DFT results

TlLu2CuS4 [P2/m] / r²SCAN+rVV10 / formation energy -1.63 eV/atom
Ca2Zn2SiN4 [C2/m] / r²SCAN / formation energy -0.75 eV/atom